DFT results

Calculations on P_C–H complex near the SiO2/4H-SiC(11-20) interface (site 2.1 Å into 4H-SiC from slab interface 1) with TASK (remark: one site in one model; includes a wider rearrangement of the stack; the same calculation in HSE06 missed its lab check) yield a trap energy E_T − E_V for the +2/0 transition, with E_V of 4H-SiC of 0.68 eV.
With HSE06, we obtain for the Si vacancy (V_Si) near the Al2O3/4H-SiC(0001) interface (site bound to 4 C in 4H-SiC, 4.0 Å from interface 2, where its (000-1) carbon face meets Al2O3) (remark: one site in one model; a metastable level; the defect moves or rebonds away from this site; includes a wider rearrangement of the stack; involves a charge that breaks a bond of the interface's own; a broken-symmetry spin state; this method missed its lab check) a trap energy E_T − E_V for the 0/-1 transition, with E_V of 4H-SiC of 2.06 eV, an E_C − ε(0/-1) of 4H-SiC of 1.07 eV, a Fermi level above the amorphous Al2O3 VBM at which charge states 0 and -1 have equal formation energy of 4.59 eV and an E_C − E_t (0/-1, a-Al2O3) of 0.84 eV.